Within r²SCAN, an O atom (bonded to 1 In and 2 Ga; to 1 In, 2 Ga and 1 Zn without the defect; 3.01 Å from the defect) at an O vacancy (charge 0; the missing O was bonded to 1 In, 1 Ga and 2 Zn; nearest metals In at 1.5 Å, Ga at 1.8 Å, Zn at 2.2 Å, Zn at 2.7 Å and Ga at 3.5 Å) in a-InGaZnO₄ (cooling rate 3 K/ps) (remark: such values missed their lab check; a learned potential made the glass; includes a lasting rearrangement of the glass) is found to have a ¹⁷O NMR quadrupolar coupling parameter C_Q of -3.21 MHz and an asymmetry parameter of the nuclear quadrupole interaction of 0.68.